Simulation summary

Compound & Functional & Remark & Electron barrier [eV] & Hole barrier [eV] \\
\hline
YPt3 (110)/SiGe (110) contact & r2SCAN+rVV10 with HSE06 band edges & this method failed a lab check: a barrier's change between two metals on one substrate & 0.77 & 0.24 \\
MnIr (112)/Sr2B2O5 (001) contact & r2SCAN+rVV10 with HSE06 band edges & this method failed a lab check: a barrier's change between two metals on one substrate & 2.16 & 4.01 \\